First-principles data

| crystal | system | theory | remark | adsorption energy (negative if bound) [eV] |
|---|---|---|---|---|
| iPrOH adsorbed on Si(110), with one H on each top Si atom | 0.80 intact molecules per nm² | ωB97M-V//r2SCAN+rVV10 | not checked against measurements | -0.34 |
| adsorption system of H$_{2}$S on hydroxylated Al$_{2}$O$_{3}$(0001) (α phase), 15.3 bridging OH nm^-2 | 0.73 intact molecules per nm² | r2SCAN+rVV10 | not checked against measurements | -0.44 |